{"formula": "Ba3ScTe5", "sg": "P6_3/mcm", "xc": "r2SCAN+rVV10", "first-neighbor distance r(Sc–Te) [Å]": 2.96, "first-neighbor distance r(Ba–Te) [Å]": 3.43, "nearest-neighbour Te–Te distance [Å]": 3.46}
{"formula": "Cu2Ti0.25La0.75In", "sg": "Fm-3m", "case": "random alloy", "xc": "r²SCAN", "cell volume per atom [Å³ per atom]": 19.0}
{"formula": "Mg3HgO4", "sg": "Cmmm", "case": "interstitial Hg, in equilibrium with the phases into which the crystal would decompose", "xc": "r2SCAN with HSE06 band edges", "remark": "further charges may be stable", "ΔHf (EF = E_VBM + Eg/2) [eV]": 5.81}
{"formula": "As2S2Se", "sg": "P2_1/c", "case": "antisite Se on the As sublattice, Wyckoff 4e, x = 0.05, y = 0.13, z = 0.28", "xc": "DD-RSH-CAM", "(+/0) defect level above the top of the valence band [eV]": 1.16, "donor ionization energy (+/0) [eV]": 0.80, "acceptor ionization energy (0/−) [eV]": 1.21, "(0/−) defect level below the bottom of the conduction band [eV]": 0.74}
{"formula": "ottemannite tin sesquisulfide", "case": "substitutional As impurity at the S site, 4c site at fractional coordinates (0.02, 0.25, 0.39), growth optimized for forming this defect", "xc": "r2SCAN+rVV10 with HSE06 band edges", "remark": "further charges may be stable", "ΔHf (EF = E_VBM + Eg/2) [eV]": 0.68}
{"formula": "Ge (germanium)", "case": "interstitial H paired with S on a lattice site", "xc": "HSE", "complex binding energy for S_Ge⁰ + H_i⁺ ⇌ (S_Ge–H_i)⁺ (positive = bound) [eV]": 1.79}
{"formula": "monoclinic ZrO2", "sg": "P21/c", "case": "Al on Zr's site next to Sr on Zr's site", "xc": "HSE", "remark": "the host may rearrange around Al_Zr–Sr_Zr(0); shallow levels aren't counted", "max. stable charge state [e]": 0}
{"formula": "beta-MoB", "sg": "Cmcm", "case": "(010) surface, ending in Mo over B", "xc": "r²SCAN", "workfunction [eV]": 4.13}
{"formula": "Ge0.75Ir0.25O2", "sg": "P4_2/mnm", "case": "random alloy", "xc": "r²SCAN", "remark": "Its Ir was calculated without spin, though such an ion may have a moment. In our three tests the state with spin was the lower, so these values may be a wrong state's", "cell volume per atom [Å³ per atom]": 9.7}
{"formula": "ordered Sr0.2Ca0.8Se(101) slab", "sg": "C2/m", "case": "outermost layer SrCa4Se5, subsurface SrCa4Se5, from the bulk band edges", "xc": "HSE", "ionization energy [eV]": 5.15}
{"formula": "AgBiW2O8 (silver bismuth tungstate)", "sg": "I-4", "case": "(112) surface, outermost layer O, subsurface 2 O and, on the other side, outermost layer O, subsurface O", "xc": "r²SCAN", "average surface formation energy [J m-2]": 0.42, "bulk CBM minus lowest unoccupied surface-state energy [eV]": 0.15, "mean tensile surface stress τ (in-plane average) [N/m]": 0.4}
{"formula": "α-lanthanum sesquisulfide", "case": "substitutional Sm impurity at the La site, 4c site (0.26, 0.25, 0.96)", "xc": "r2SCAN+rVV10 with HSE06 band edges", "number of unpaired non-4f electrons (q = +1)": 1, "number of unpaired non-4f electrons (q = 0)": 0.00}
{"formula": "BaF4OV(010) slab", "sg": "Fdd2", "case": "outermost layer F, subsurface OF, from the bulk band edges", "xc": "HSE", "ionization energy [eV]": 6.60}
{"formula": "Ag2Al2S3Se", "sg": "C2", "case": "Al monovacancy", "xc": "r2SCAN with HSE06 band edges", "number of unpaired electrons (q = +3)": 0.00, "number of unpaired electrons (q = +2)": 1, "number of unpaired electrons (q = +1)": 0.00, "number of unpaired electrons (q = 0)": 1, "number of unpaired electrons (q = -2)": 1, "number of unpaired electrons (q = -3)": 0.00}
{"formula": "CrInS4Zn(121) slab", "sg": "Imma", "case": "outermost layer half a layer of S, subsurface half a layer of Cr, half a layer of S and S, from the bulk band edges", "xc": "r²SCAN", "ionization energy [eV]": 6.44}
{"formula": "In5LaY4(100) slab", "sg": "P4/mmm", "case": "outermost layer 2 In (out of 5 In), subsurface LaY4 and, on the other side, outermost layer 3 In (out of 5 In), subsurface LaY4", "xc": "r²SCAN", "average surface formation energy [J m-2]": 1.21, "mean tensile surface stress τ (in-plane average) [N/m]": 0.6}
{"formula": "Pb4Zr3TiO12 (PZT 75/25)", "sg": "P1", "case": "Zr monovacancy, Wyckoff site 1a, (x, y, z) = (0.14, 0.69, 0.37), atomic chemical potentials minimizing the defect formation energy", "xc": "r2SCAN with HSE06 band edges", "ΔHf (EF = E_VBM + Eg/2) [eV]": -0.06}
{"formula": "Ta0.722Nb0.278Si2", "sg": "P6_222", "case": "random alloy", "xc": "r²SCAN", "ΔE_mix [meV per atom]": -0.8, "interaction parameter Ω [eV per shared site]": -0.012, "mass density [g/cm³]": 8.15, "volume in excess of the Vegard's law prediction [%]": 0.0}
{"formula": "half-Heusler BiNiSc", "case": "substitutional N impurity at the Bi site", "xc": "r2SCAN with HSE06 band edges", "remark": "further charges may be stable", "number of unpaired electrons (q = -3)": 1}
{"formula": "Nb4O6Sr", "sg": "P4/mmm", "case": "Nb and Sr on each other's sites, charge: 0", "xc": "r²SCAN", "remark": "ends as another defect, in which an exchanged atom lies far from the site that it was given", "close anti-site pair energy [eV]": 4.74}
{"formula": "ZrNi2Zn20", "sg": "Fd-3m", "case": "dilute La solute", "xc": "r²SCAN", "remark": "it replaces Zr; with a chemical potential of -2.37 eV for the replaced atom", "solution energy relative to the elemental solute [eV]": -1.47}
{"formula": "Lu2Si2O7 (lutetium pyrosilicate)", "sg": "P4_32_12", "case": "(100) surface, outermost layer O (out of LuSiO2), subsurface half a layer of O, half a layer of O and LuSiO, from the bulk band edges", "xc": "HSE", "electron affinity χ [eV]": 2.31}
{"formula": "tetragonal CrB", "sg": "I41/amd", "case": "(112) surface, ending in B over Cr", "xc": "r²SCAN", "workfunction [eV]": 5.06, "experiment": "CrB (Cmcm): work function 3.03 eV (298 K)"}
{"formula": "ZrPd5", "sg": "Cmmm", "case": "(001) surface, ending in 3 Pd over ZrPd2", "xc": "r²SCAN", "workfunction [eV]": 4.72}